Calculated properties

## gahnite (zinc aluminate), -0.5% biaxial strain in the (001) plane
r2SCAN results
orientation-averaged phonon thermal conductivity at 300 K: 30.76 W m-1 K-1
phonon thermal conductivity perpendicular to the c-axis at 300 K: 30.59 W m-1 K-1
κ$_{L}$ along the c axis at 300 K: 31.11 W m-1 K-1
mean κ$_{lat}$ of the monoisotopic crystal at T = 300 K: 31.68 W m-1 K-1
lab value: unstrained ZnAl2O4 (Fd-3m): thermal conductivity 27.3 W/(m K) (ceramic, 97.0% dense, xenon flash)

## Cu$_{3}$S$_{2}$SeTaTe (Cm)
RS-DDH results
calculated VBM–CBM gap: 2.4 eV

## CaCrMnP$_{2}$ (I-4m2)
r2SCAN results
remark: doubtful: it relaxed to a cell whose proportions differ from the given one's by over 8%
calculated VBM–CBM gap: 0.0 eV

## Co$_{3}$S$_{4}$Ta (P-43m), on the lattice of VCo3S4
PBEsol results
remark: without LO-TO splitting
highest-frequency Γ mode without LO–TO splitting: 431 cm-1

## CdHgSe$_{7}$Zn$_{5}$ (R3m)
PBEsol results
average volume per atom: 24 Å^3/atom

## ordered PdS$_{0.5}$Se$_{0.5}$ (P-4m2)
PET-OMAD-S (machine-learned potential) results
average volume per atom: 20 Å^3/atom

## Ni$_{2}$TaTi$_{3}$ (Fmm2)
PBEsol results
remark: without LO-TO splitting
highest-frequency Γ mode without LO–TO splitting: 320 cm-1

## ordered MgTe$_{0.75}$Se$_{0.25}$ (Amm2)
PET-OMAD-S (machine-learned potential) results
average volume per atom: 33 Å^3/atom

## ordered Al$_{0.8}$Ga$_{0.2}$N (R-3m)
HSE06 results
bulk elastic modulus: 275 GPa

## InSZr$_{2}$ (R3m)
PET-MAD-S 1.6 (machine-learned potential) results
remark: doubtful: it relaxed to a cell whose proportions differ from the given one's by over 8%; without LO-TO splitting
highest-frequency Γ mode without LO–TO splitting: 353 cm-1

## LaPt$_{4}$Zn$_{2}$ (I4/mmm), on the lattice of LaNi4Zn2
LDA results
N(E) within ~0.2 eV of E$_{F}$: 0.441 states/eV per atom

## SiZn$_{4}$ (I4/m)
MACE-MPA-0 (machine-learned potential) results
minimum optical phonon frequency ω$_{min}$ at the Γ point (imaginary modes negative): 78.89 cm-1

## K2PtSb2 (Cmcm)
MACE-MPA-0+D3(BJ) (machine-learned potential) results
formation energy from the elements: -0.4 eV atom⁻¹

## Sc4InGeC2 (P-6m2)
PBEsol results
bulk elastic modulus: 98 GPa

## AgNi2InSb (P3m1), on the lattice of CoNi2InSb
HSE06 results
N(E) within ~0.2 eV of E$_{F}$: 0.258 states/eV per atom

## HgZn3SeTe3 (Amm2)
Stillinger-Weber (force field) results
average volume per atom: 28 Å^3/atom